Computed values

With r²SCAN+rVV10, we obtain for YAuTe2 [Ima2] a C11 of 112 GPa, a C12 of 45.1 GPa, a C13 of 26.3 GPa, a C22 of 106 GPa, a C23 of 28.2 GPa and a C33 of 63.2 GPa.